1. Zr-Ir-Co compound ZrIrCo in Imma, under biaxial strain of -0.5% in the (010) plane: DFT-PBEsol calculated band gap 0.0 eV
2. MnAs₂Se₂ in P3̄m1: DFT-HSE06 net magnetic moment 0.7 μB/atom